{"formula": "wurtzite GaN", "sg": "P63mc", "case": "Si on Ga's site next to a vacancy of Ga, charge 0, spin 1, about C1 symmetry", "xc": "PBEsol on HSE06 geometries", "remark": "the ground state is unsure", "total spin population on the Ga atoms [electrons]": 0.01, "total spin population on the N atoms [electrons]": 1.99, "total spin population on the Si atoms [electrons]": 0.00}
{"formula": "monoclinic Ga2O3", "case": "Na-on-Ga substitution, net charge -1, electron spin 1/2, host Ga site with 6 bonds to O averaging 2.00 Å, symmetry close to C1", "xc": "hybrid DFT (HSE06)", "total spin population on the Ga atoms [electrons]": -0.01, "total spin population on the Na atoms [electrons]": 0.00, "total spin population on the O atoms [electrons]": 1.01}
{"formula": "monoclinic InGaZnO4", "sg": "P2/m, No. 10", "case": "Ir-on-Ga substitution, ordered Ga/Zn rows, net charge +1, S = 1/2 spin state, roughly Cs-symmetric", "xc": "DD-PBE0 on HSE06 geometries", "total spin population on the Ga atoms [electrons]": 0.02, "total spin population on the In atoms [electrons]": 0.00, "total spin population on the Ir atoms [electrons]": 0.65, "total spin population on the O atoms [electrons]": 0.31, "total spin population on the Zn atoms [electrons]": 0.01}
{"formula": "Si", "case": "substitutional Ga impurity complexed with a substitutional Zn impurity, q = 0, S = 1/2, approximate Cs symmetry", "xc": "DD-PBE0 on HSE06 geometries", "remark": "probably depends on the cell's size", "total spin population on the Ga atoms [electrons]": 0.01, "total spin population on the Si atoms [electrons]": 0.91, "total spin population on the Zn atoms [electrons]": 0.08}
{"formula": "zinc-blende GaP", "sg": "F-43m", "case": "vacancy of Ga next to a vacancy of P, charge +2, spin 1, about Cs symmetry", "xc": "DD-PBE0 on HSE06 geometries", "total spin population on the Ga atoms [electrons]": 0.22, "total spin population on the P atoms [electrons]": 1.78}